Simulation summary

Crystal; Symmetry; Case; Theory; Result
PtCoO2 delafossite; -; O-site F, 1 out of 14; r2SCAN; DOS within ~0.4 eV of EF 0.337 states/eV per atom
CaMg2Cu2; C2/m, no. 12; neutral Mg antisite on the Cu site, supercell of 45 atoms; HSE06; DOS within ~0.4 eV of EF 0.367 states/eV per atom
Zr5CuSb3; P6_3/mcm, no. 193; -; r2SCAN+D3(BJ)+SOC; DOS within ~0.4 eV of EF 0.550 states/eV per atom
Zr2CuP; Amm2, no. 38; neutral P vacancy, supercell of 28 atoms; r2SCAN; DOS within ~0.4 eV of EF 0.702 states/eV per atom
La6RhZn2; P-62m, no. 189; neutral O interstitial, supercell of 27 atoms; vdW-DF2; DOS within ~0.4 eV of EF 1.188 states/eV per atom
Ni2Ge; P-62m, no. 189; neutral Ge antisite on the Ni site (13-fold site), supercell of 27 atoms; LDA; DOS within ~0.4 eV of EF 0.324 states/eV per atom
Ir3RhAl6; P3m1, no. 156; -; SCAN; DOS within ~0.4 eV of EF 0.458 states/eV per atom
Mg2PtPd; Cmmm, no. 65; Pt-site Au, dopant: Au, 12.5%; BEEF-vdW; DOS within ~0.4 eV of EF 0.278 states/eV per atom
Hf2Cu3Ga; Fmmm, no. 69; neutral Hf antisite on the Cu site (site 2 of 2), supercell of 36 atoms; r2SCAN; DOS within ~0.4 eV of EF 0.624 states/eV per atom
Ru2FeAl; P4/mmm, no. 123; Al-site Ge, 1 out of 8; BEEF-vdW; "DOS within ~0.4 eV of EF 0.710 states/eV per atom; DOS spin polarization near EF 1.37 %; net spin magnetic moment per cell 22.88 μ_B; maximum site-projected spin moment 2.520 μ_B"
V5BGe3; P6_3/mcm, no. 193; Ge-site Pb, dopant: Pb, 8.33%; r2SCAN; DOS within ~0.4 eV of EF 0.717 states/eV per atom
Y2IrNi3As4; P-4m2, no. 115; As-site Si (site 1 of 3), 1 out of 16; r2SCAN; DOS within ~0.4 eV of EF 0.479 states/eV per atom
IrCoNi4Al6; Fmm2; Ga substituting for Al (next to 6 Al, 2 Co, 2 Ir and 4 Ni), 1 in 12; r2SCAN+SOC; DOS within ~0.4 eV of EF 0.473 states/eV per atom
Ba2VS4; P2_1/m, no. 11; neutral Ba vacancy (11-fold site), supercell of 28 atoms; r2SCAN; "DOS within ~0.4 eV of EF 0.305 states/eV per atom; DOS spin polarization near EF 72.18 %; net spin magnetic moment per cell 2 μ_B; maximum site-projected spin moment 0.846 μ_B"
Pd2Ag7; P-62m, no. 189; -; PBEsol; DOS within ~0.4 eV of EF 0.312 states/eV per atom
Ca3Pt4Ga4; I-42m, no. 121; Ga-site Hg, 1 out of 12; r2SCAN; DOS within ~0.4 eV of EF 0.338 states/eV per atom
Sr2CuO3; Immm, no. 71; Sr-site Cd, 1 out of 10; r2SCAN; DOS within ~0.4 eV of EF 0.127 states/eV per atom
Sc5ZrSb6; C2/m; neutral Sc vacancy (site 3 of 3), 48-atom cell; HSE06; DOS within ~0.4 eV of EF 0.167 states/eV per atom
Sc6SiAs2Se3; C2/m; neutral As vacancy, 36-atom cell; LDA; DOS within ~0.4 eV of EF 0.400 states/eV per atom
Ba2Pt4NiGe3; P-4m2, no. 115; -; PBEsol; DOS within ~0.4 eV of EF 0.758 states/eV per atom
MgYSn2; I-42m, no. 121; neutral Mg vacancy, supercell of 32 atoms; r2SCAN+rVV10; DOS within ~0.4 eV of EF 0.327 states/eV per atom
Ag4Cu3; R-3m, no. 166; neutral Cu vacancy (next to 12 Cu), supercell of 28 atoms; r2SCAN; DOS within ~0.4 eV of EF 0.275 states/eV per atom
MgHfCuZn; F-43m, no. 216; neutral Zn antisite on the Mg site, supercell of 32 atoms; mBEEF; DOS within ~0.4 eV of EF 0.348 states/eV per atom
YPd5Si; P4/mmm, no. 123; Pd-site Ni (12-fold site), 1 out of 20; r2SCAN+rVV10; DOS within ~0.4 eV of EF 0.175 states/eV per atom
Y6GaTe5; C2/m; -; HSE06; DOS within ~0.4 eV of EF 0.366 states/eV per atom
Au6Zn8Ga; R-3, no. 148; -; r2SCAN+SOC; DOS within ~0.4 eV of EF 0.249 states/eV per atom
CaSc2Zn9; C2/m, no. 12; -; HISS; DOS within ~0.4 eV of EF 0.365 states/eV per atom
Ca2ZnGa7; P-4m2, no. 115; neutral Ga antisite on the Ca site, supercell of 30 atoms; TASK; DOS within ~0.4 eV of EF 0.213 states/eV per atom
SrNiSnGe2; I4mm, no. 107; neutral Sn vacancy, supercell of 25 atoms; HISS; DOS within ~0.4 eV of EF 0.297 states/eV per atom
MgScPt; P31m, no. 157; -; PBEsol; DOS within ~0.4 eV of EF 0.766 states/eV per atom
Mg2Ti3AlS8; R-3m; neutral Mg-on-Ti antisite, 28-atom cell; r2SCAN; "DOS within ~0.4 eV of EF 0.316 states/eV per atom; DOS spin polarization near EF 91.37 %; net spin magnetic moment per cell 4 μ_B; maximum site-projected spin moment 0.739 μ_B"
YAg2Si2; I4/mmm, no. 139; neutral Si antisite on the Ag site, supercell of 25 atoms; r2SCAN; DOS within ~0.4 eV of EF 0.275 states/eV per atom